rhombohedral InRh4Sc3 (R-3m, no. 166) | r2SCAN meta-GGA | states at the Fermi level per eV per atom of its element (Sc 3d) 0.22 | states at the Fermi level per eV per atom of its element (Rh 4d) 0.10 | states at the Fermi level per eV per atom of its element (In 5s) 0.012 | states at the Fermi level per eV per atom of its element (In 5p) 0.27
trigonal InGeTaO6 (P-31c, no. 163) | r2SCAN shifted to the HSE06 gap | onset of direct absorption at 1 per μm 5.15 eV | theoretical onset above band gap 0.39 eV | onset of direct absorption at 10 per μm 5.55 eV | direct absorption at 589 nm 0.00 per μm | efficiency of an ideal solar cell 0.5 μm thick by direct absorption 0.0 %
monoclinic Zn2AuCa2 (C2/m, no. 12) | r2SCAN meta-GGA | states at the Fermi level 0.55 per eV per atom
tetragonal SnNb5Ge2 (I4/mcm, no. 140) | r2SCAN meta-GGA | interband ε2 (3 eV) 14 | interband ε2 (5 eV) 11
monoclinic IrBiTe (P21/c, no. 14) | r2SCAN+rVV10 | states at Fermi level with spin-orbit coupling 0.09 per eV per atom
tetragonal RbSb4F13 (I4/m, no. 87), 121Sb Mössbauer spectrum | r2SCAN+rVV10 | isomer shift against InSb (Sb) -6.03 mm/s | quadrupole coupling (Sb) 16.44 mm/s | field gradient Vzz (Sb) -37.5 ×10²¹ V/m² | field gradient's asymmetry (Sb) 0.14
Y3CBi (Cmmm) | r2SCAN meta-GGA | colour CIELAB (L*) 68 | colour CIELAB (a*) 2 | colour CIELAB (b*) -1 | colour CIELAB (C*) 3
monoclinic SnKCsS3 (C2/m, no. 12) | r2SCAN+rVV10 | theoretical least direct gap 2.80 eV | theoretical band gap with spin-orbit coupling 2.76 eV
monoclinic Ti4Ag2O9 (C2/m, no. 12) | r2SCAN meta-GGA | mean Bader charge (Ag) 0.70 e | mean Bader charge (Ti) 2.30 e | mean Bader charge (O) -1.18 e
tetragonal In2GeSe (I-42d, no. 122) | r2SCAN+rVV10 | mean electron mass 0.03 electron masses
orthorhombic In2Ca2O5 (Pnma, no. 62) | r2SCAN shifted to the HSE06 gap | theoretical onset above band gap 0.78 eV | onset of direct absorption at 10 per μm 4.07 eV | direct absorption at 589 nm 0.00 per μm | efficiency of an ideal solar cell 0.5 μm thick by direct absorption 1.2 %
cubic FeNb (Pm-3m, no. 221) | r2SCAN meta-GGA | electrons per atom (filled shells, Nb 4d) 4.3 | band centre from the Fermi level (filled shells, Nb 4d) -2.57 eV | electrons per atom (filled shells, Fe 3d) 6.8 | band centre from the Fermi level (filled shells, Fe 3d) -2.18 eV
rhombohedral TiPbO3 (R-3, no. 148) | HSE06 hybrid DFT | theoretical least direct gap 3.78 eV | theoretical band gap with spin-orbit coupling 3.06 eV | theoretical least direct gap with spin-orbit coupling 3.47 eV
tetragonal Pt5Pd4Mg4 (I4/m, no. 87) | r2SCAN meta-GGA | field gradient Vzz (Mg) -0.56 ×10²¹ V/m² | field gradient's asymmetry (Mg) 0.32 | quadrupole coupling size (Mg) 2.70 MHz | highest NQR line (Mg) 0.795 MHz | field gradient Vzz (Pd) 2.99 ×10²¹ V/m² | field gradient's asymmetry (Pd) 0.39
tetragonal AgPt2La2 (P4/mbm, no. 127) | r2SCAN meta-GGA | width of hyperbolic range 0.00 eV | mean interband ε2 from 800 to 2500 nm 33
rhombohedral InBiTl2Br6 (R3, no. 146) | r2SCAN+rVV10 | elastic constant (C15) 0.2 GPa
monoclinic AlBa2SiP (P21/m, no. 11) | r2SCAN+rVV10 | elastic constant (C44) 21.0 GPa | elastic constant (C55) 13.8 GPa | elastic constant (C66) 14.3 GPa | elastic constant (C15) -3.6 GPa | elastic constant (C25) -2.6 GPa | elastic constant (C35) 6.6 GPa
monoclinic FeNi2Se3 (P21/m, no. 11) | r2SCAN+rVV10 | magnetisation 0.26 T | spin polarisation at Fermi level 52 %
monoclinic CrSe3O9 (Cc, no. 9) | r2SCAN meta-GGA | mean Bader basin volume (Cr) 6.8 Å³ | mean Bader basin volume (Se) 13.8 Å³ | mean Bader basin volume (O) 15.2 Å³
triclinic MnCoP2O7 (P1, no. 1) | r2SCAN+U | elastic constant (C45) -10.7 GPa | elastic constant (C46) -6.7 GPa | elastic constant (C56) -6.6 GPa
tetragonal MgY3La4 (P4/mmm, no. 123) | r2SCAN meta-GGA | plasma frequency 2.70 eV | rms Fermi velocity 3.21 ×10⁵ m/s | resistivity times mean free path 23.4 ×10⁻¹⁶ Ω m² | lowest plasma frequency 1.26 eV | highest plasma frequency 3.19 eV | resistivity times mean free path along best axis 16.9 ×10⁻¹⁶ Ω m²
tetragonal RhVTaTi (P4mm, no. 99) | r2SCAN meta-GGA | unscreened plasma energy of free electrons 3.41 eV | least unscreened plasma energy over polarisations 2.15 eV | lowest plasmon 10.55 eV | plasmonic quality −ε1/ε2 at 633 nm 0.03 | sunlight absorbed by an opaque piece 38 % | daylight through a 10 nm film 20 %
trigonal Nb2CuSe4 (P3m1, no. 156) | r2SCAN+rVV10 | energy of formation -0.85 eV per atom
trigonal PdTlTeO6 (P-31c, no. 163) | r2SCAN meta-GGA | resistivity times mean free path along worst axis 35.5 ×10⁻¹⁶ Ω m²
monoclinic Au4Pd3Mn2 (C2/m, no. 12) | r2SCAN meta-GGA | states at the Fermi level per eV per atom of its element (Mn 3d) 0.17 | states at the Fermi level per eV per atom of its element (Pd 4d) 0.21 | states at the Fermi level per eV per atom of its element (Au 5d) 0.072
Nd(S2O7)(HSO4) (P21/c) | r2SCAN meta-GGA | electron mass (at 14° from the normal to the ab plane) 2.5 m_e | electron mass (at 14° from a) 4.3 m_e | electron mass (along b) 4.9 m_e
orthorhombic SnZn5Sc2 (Cmcm, no. 63) | r2SCAN meta-GGA | absorption of a small sphere in water (400 to 700 nm) 15 μm²/μm³ | absorption of a small sphere in water (700 to 1350 nm) 4.5 μm²/μm³
K2LiPuBr6 (P21/c) | r2SCAN+rVV10 | mean electron mass 48.00 electron masses
monoclinic BiBa6Te2I3 (C2/m, no. 12) | r2SCAN+rVV10 | electrons per atom (filled shells, Te 5s) 1.8 | band centre from the Fermi level (filled shells, Te 5s) -11.81 eV | electrons per atom (filled shells, Te 5p) 5.4 | band centre from the Fermi level (filled shells, Te 5p) -3.57 eV | electrons per atom (filled shells, I 5p) 5.7 | band centre from the Fermi level (filled shells, I 5p) -5.54 eV
cubic IrMnTi2 (Fm-3m, no. 225) | r2SCAN meta-GGA | permittivity at 633 nm (ε1) 24 | permittivity at 633 nm (ε2) 42
tetragonal Ga5FeY (P4/mmm, no. 123) | r2SCAN meta-GGA | log moment slope with log volume 1.45 | hydrostatic bulk modulus 84.1 GPa
Sr2InSn4 (P21/m) | r2SCAN meta-GGA | elastic constant (C44) 6.0 GPa | elastic constant (C55) 20.3 GPa | elastic constant (C66) 9.4 GPa | elastic constant (C15) -1.5 GPa | elastic constant (C25) 4.9 GPa | elastic constant (C35) -1.9 GPa